formula  case  method  remark  result
OH-terminated amorphous HfO2 (6.7 OH nm⁻²)  reaction HfCl4 → HfCl3* + Cl* at a full inhibitor layer of benzoic acid (bound by PhCOOH + OH* → C7H5O2* + H2O; 5.0 per nm²), less one molecule per cell,, 1.19 nm² cell  ωB97M-V//r2SCAN+rVV10  not checked against measurements; one patch of a glass that a learned potential made; the top may be a constrained point on the way into the layer  ΔE‡ relative to the separated reactants -0.06 eV; shift of the transition-state energy by the inhibitor, inhibited less uninhibited surface, each at its best site 2.49 eV
bare Cu(111)  reaction Ta(NtBu)(NMe2)3 → C10H26N4Ta* + H* (by C-H scission; Ta(NtBu)(NMe2)3 = (tert-butylimido)tris(dimethylamido)tantalum) at a full inhibitor layer of butanethiol (bound by BuSH → C4H9S* + ½ H2; 6.1 per nm²), 1.48 nm² cell  optB88-vdW//r2SCAN+rVV10  not checked against measurements; a surface atom is drawn up, over an unknown barrier; from a constrained structure, not a true saddle  ΔE‡ relative to the separated reactants 2.97 eV; activation energy from the adsorbed state 3.78 eV; shift of the transition-state energy by the inhibitor, inhibited less uninhibited surface, each at its best site 3.58 eV
bare Ru(0001)  reaction C4H10N* + H2 → BuNH2 + H* at a full inhibitor layer of butylamine (bound by BuNH2 → C4H10N* + ½ H2; 2.5 per nm²), 1.57 nm² cell  RPBE//r2SCAN+rVV10  r2SCAN+rVV10 missed its lab check on layers' densities and losses; a lower path may exist  ΔE‡ relative to the separated reactants 0.57 eV; greatest barrier out of a local minimum on the reaction path 0.32 eV